Crystal, Symmetry, Method, Result
RbKCdPb, Ama2, r²SCAN with spin–orbit coupling, spin-orbit-induced spin splitting in the valence band 41 meV; conduction-electron spin splitting 11 meV
monoclinic cesium rubidium silver chloride (CsRbAgCl3), P2_1/m, r²SCAN with spin–orbit coupling, spin-orbit-induced spin splitting in the valence band 0.00 meV; VB spin-splitting coefficient α 0.00 eV Å; conduction-electron spin splitting 0.00 meV; conduction-band spin-splitting coefficient α 0.00 eV Å
rhombohedral sodium silver actinium chloride (Na2AgAcCl6), R3, r²SCAN with spin–orbit coupling, spin-orbit-induced spin splitting in the valence band 7 meV; conduction-electron spin splitting 0.00 meV
monoclinic rubidium thallium gallium bromide (Rb2TlGaBr4), P2/m, r²SCAN with spin–orbit coupling, spin-orbit-induced spin splitting in the valence band 0.00 meV; VB spin-splitting coefficient α 0.00 eV Å; conduction-electron spin splitting 0.00 meV; conduction-band spin-splitting coefficient α 0.00 eV Å
monoclinic potassium gallium telluride (KGaTe2), C2/c, r²SCAN with spin–orbit coupling, spin-orbit-induced spin splitting in the valence band 0.00 meV; VB spin-splitting coefficient α 0.00 eV Å; conduction-electron spin splitting 0.00 meV; conduction-band spin-splitting coefficient α 0.00 eV Å
orthorhombic ZnSrOTe, P2_12_12_1, r²SCAN with spin–orbit coupling, spin-orbit-induced spin splitting in the valence band 0.00 meV; conduction-electron spin splitting 0.00 meV
triclinic C10H9N3, P-1, r²SCAN with spin–orbit coupling, spin-orbit-induced spin splitting in the valence band 0.00 meV; VB spin-splitting coefficient α 0.00 eV Å; conduction-electron spin splitting 0.00 meV; conduction-band spin-splitting coefficient α 0.00 eV Å
Sr5(PO4)3F, P63/m, r²SCAN with spin–orbit coupling, spin-orbit-induced spin splitting in the valence band 0.00 meV; VB spin-splitting coefficient α 0.00 eV Å; conduction-electron spin splitting 0.00 meV; conduction-band spin-splitting coefficient α 0.00 eV Å
monoclinic barium silver tantalum sulfide (BaAgTaS4), P2_1/m, r²SCAN with spin–orbit coupling, spin-orbit-induced spin splitting in the valence band 0.00 meV; VB spin-splitting coefficient α 0.00 eV Å; conduction-electron spin splitting 0.00 meV; conduction-band spin-splitting coefficient α 0.00 eV Å
monoclinic rubidium thorium molybdenum oxide (Rb2ThMo3O12), C2/c, r²SCAN with spin–orbit coupling, spin-orbit-induced spin splitting in the valence band 0.00 meV; VB spin-splitting coefficient α 0.00 eV Å; conduction-electron spin splitting 0.00 meV; conduction-band spin-splitting coefficient α 0.00 eV Å
Mg2CdSnCl8, P2/m, r²SCAN with spin–orbit coupling, spin-orbit-induced spin splitting in the valence band 0.00 meV; VB spin-splitting coefficient α 0.00 eV Å; conduction-electron spin splitting 0.00 meV; conduction-band spin-splitting coefficient α 0.00 eV Å
triclinic C11H15N5O3, P-1, r²SCAN with spin–orbit coupling, spin-orbit-induced spin splitting in the valence band 0.00 meV; VB spin-splitting coefficient α 0.00 eV Å; conduction-electron spin splitting 0.00 meV; conduction-band spin-splitting coefficient α 0.00 eV Å
orthorhombic RbIO2Cl2, Cmcm, r²SCAN with spin–orbit coupling, spin-orbit-induced spin splitting in the valence band 0.00 meV; VB spin-splitting coefficient α 0.00 eV Å; conduction-electron spin splitting 0.00 meV; conduction-band spin-splitting coefficient α 0.00 eV Å
trigonal BiCsGeI6, P312, r²SCAN with spin–orbit coupling, spin-orbit-induced spin splitting in the valence band 120 meV; conduction-electron spin splitting 24 meV; conduction-band spin-splitting coefficient α 0.31 eV Å
rhombohedral cesium sodium lanthanum chloride (CsNa2LaCl6), R3, r²SCAN with spin–orbit coupling, spin-orbit-induced spin splitting in the valence band 0.00 meV; conduction-electron spin splitting 4 meV
cubic Nb-Rh-Cu-Ga compound NbRhCuGa, F-43m, r²SCAN with spin–orbit coupling, spin-orbit-induced spin splitting in the valence band 5 meV; conduction-electron spin splitting 0.00 meV
monoclinic CuAgP2O6, C2/c, r²SCAN with spin–orbit coupling, spin-orbit-induced spin splitting in the valence band 0.00 meV; VB spin-splitting coefficient α 0.00 eV Å; conduction-electron spin splitting 0.00 meV; conduction-band spin-splitting coefficient α 0.00 eV Å
orthorhombic mercury sulfide (Hg3S2), Fdd2, r²SCAN with spin–orbit coupling, spin-orbit-induced spin splitting in the valence band 2 meV; conduction-electron spin splitting 14 meV
cubic thallium silver iridium chloride (Tl2AgIrCl6), Fm-3m, r²SCAN with spin–orbit coupling, spin-orbit-induced spin splitting in the valence band 0.00 meV; VB spin-splitting coefficient α 0.00 eV Å; conduction-electron spin splitting 0.00 meV; conduction-band spin-splitting coefficient α 0.00 eV Å
C2H16N4O18P2U2, P-1, r²SCAN with spin–orbit coupling, spin-orbit-induced spin splitting in the valence band 0.00 meV; VB spin-splitting coefficient α 0.00 eV Å; conduction-electron spin splitting 0.00 meV; conduction-band spin-splitting coefficient α 0.00 eV Å
kyanite (Al2SiO5), -, r²SCAN with spin–orbit coupling, spin-orbit-induced spin splitting in the valence band 0.00 meV; VB spin-splitting coefficient α 0.00 eV Å; conduction-electron spin splitting 0.00 meV; conduction-band spin-splitting coefficient α 0.00 eV Å
tetragonal cesium thallium zinc bromide (CsTl2ZnBr5), I4/mcm, r²SCAN with spin–orbit coupling, spin-orbit-induced spin splitting in the valence band 0.00 meV; VB spin-splitting coefficient α 0.00 eV Å; conduction-electron spin splitting 0.00 meV; conduction-band spin-splitting coefficient α 0.00 eV Å
rhombohedral barium antimonide (Ba3Sb2), R-3c, r²SCAN with spin–orbit coupling, spin-orbit-induced spin splitting in the valence band 0.00 meV; VB spin-splitting coefficient α 0.00 eV Å; conduction-electron spin splitting 0.00 meV; conduction-band spin-splitting coefficient α 0.00 eV Å
TaOCl2, C2/m, r²SCAN with spin–orbit coupling, spin-orbit-induced spin splitting in the valence band 0.00 meV; VB spin-splitting coefficient α 0.00 eV Å; conduction-electron spin splitting 0.00 meV; conduction-band spin-splitting coefficient α 0.00 eV Å
monoclinic C17H16O, P2_1, r²SCAN with spin–orbit coupling, spin-orbit-induced spin splitting in the valence band 0.00 meV; conduction-electron spin splitting 0.00 meV
cubic Bi4Sr12PN3, Im-3m, r²SCAN with spin–orbit coupling, spin-orbit-induced spin splitting in the valence band 0.00 meV; VB spin-splitting coefficient α 0.00 eV Å; conduction-electron spin splitting 0.00 meV; conduction-band spin-splitting coefficient α 0.00 eV Å
Ba2InGaSe5, Cmc21, r²SCAN with spin–orbit coupling, spin-orbit-induced spin splitting in the valence band 0.00 meV; VB spin-splitting coefficient α 0.12 eV Å; conduction-electron spin splitting 0.00 meV; conduction-band spin-splitting coefficient α 0.18 eV Å
Ba2ZnN2, I4/mmm, r²SCAN with spin–orbit coupling, spin-orbit-induced spin splitting in the valence band 0.00 meV; VB spin-splitting coefficient α 0.00 eV Å; conduction-electron spin splitting 0.00 meV; conduction-band spin-splitting coefficient α 0.00 eV Å
triclinic C8H8O2S2, P-1, r²SCAN with spin–orbit coupling, spin-orbit-induced spin splitting in the valence band 0.00 meV; VB spin-splitting coefficient α 0.00 eV Å; conduction-electron spin splitting 0.00 meV; conduction-band spin-splitting coefficient α 0.00 eV Å
CaTi(PO4)2, P-3m1, r²SCAN with spin–orbit coupling, spin-orbit-induced spin splitting in the valence band 0.00 meV; VB spin-splitting coefficient α 0.00 eV Å; conduction-electron spin splitting 0.00 meV; conduction-band spin-splitting coefficient α 0.00 eV Å
C26H32N2O2, P1, r²SCAN with spin–orbit coupling, spin-orbit-induced spin splitting in the valence band 0.00 meV; conduction-electron spin splitting 0.00 meV
Sr3HgPtO6, R-3c, r²SCAN with spin–orbit coupling, spin-orbit-induced spin splitting in the valence band 0.00 meV; VB spin-splitting coefficient α 0.00 eV Å; conduction-electron spin splitting 0.00 meV; conduction-band spin-splitting coefficient α 0.00 eV Å